DFT results

SrCaNb<sub>2</sub>O<sub>6</sub> [P4/mmm]
functional: LDA
density: 5.433 g/cm^3
avg. NN distance r<sub>NN</sub>: 2.148 angstrom
a: 5.619 angstrom
lattice parameter c: 3.964 angstrom
average distance from the Nb site to its 6 nearest neighbors: 1.985 angstrom

Mg<sub>4</sub>Cu<sub>3</sub>O<sub>7</sub> [R-3m]
functional: r2SCAN
density: 5.122 g/cm^3
avg. NN distance r<sub>NN</sub>: 2.091 angstrom
a: 2.973 angstrom
lattice parameter c: 50.79 angstrom
average distance from the Cu site to its 6 nearest neighbors: 2.103 angstrom

Pb<sub>2</sub>ZrTiO<sub>6</sub> [P4mm]
functional: PBEsol
density: 7.968 g/cm^3
avg. NN distance r<sub>NN</sub>: 2.038 angstrom
a: 5.634 angstrom
lattice parameter c: 4.264 angstrom
minimum nearest-neighbour distance for Pb: 2.522 angstrom

LiMg<sub>6</sub>GaO<sub>8</sub> [P4/mmm]
functional: PBEsol
density: 3.930 g/cm^3
avg. NN distance r<sub>NN</sub>: 2.024 angstrom
a: 4.193 angstrom
lattice parameter c: 8.421 angstrom
average distance from the Ga site to its 6 nearest neighbors: 2.033 angstrom